Within optB86b-vdW, Po₃Se₄S₂ [P1] (remark: doubtful: it includes the strain energy of another functional's geometry) is found to have an enthalpy of mixing ΔH_mix from the C2/m end members PoSe₂ and PoS₂ of 8.821 meV per atom.